When MgMnSe2 (P-4m2) is calculated with r2SCAN+rVV10 and HSE06, the maximum squared thickness-shear coupling factor is 2.7 %, the maximum effective transverse piezoelectric stress constant of a clamped thin film is 0.22 C/m² and the (e31,f²/ε)_max is 0.72 GPa.